Calculated properties

Task: estimate the GGA-PBEsol result for Nb substituting for Ta in MoWTaN3 (P3m1) (1 in 4).
Answer: density of states within about 0.4 eV of the Fermi energy 0.462 states/eV per atom

Q: What does GGA-PBEsol give for neutral C at an interstitial site in Zn7Mo (Fm-3m) (32-atom cell, Mo-rich)?
A: The E_f is 1.80 eV.

Task: estimate the GGA-PBEsol result for the (11-20) face of AuInSb2 (P3m1) (8.6 Å film).
Answer: average distance from each atom to its closest neighbor 2.689 Å, film thickness (nucleus to nucleus) 7.809 Å and closest atom–atom distance 2.645 Å

Task: estimate the HSE result for chalcopyrite copper gallium selenide.
Answer: calculated E_g 1.45 eV
As measured, it has a band gap of 1.64 eV (chalcopyrite, direct).